DFT results

Q: What does PBEsol give for Ba2MgBi2 [No. 72]?
A: The B_0 is 30 GPa.

Task: estimate the SevenNet-l3i5 (machine-learned potential) result for ordered Zn0.5Hg0.5S0.75Se0.25 [No. 6].
Answer: B_0 54 GPa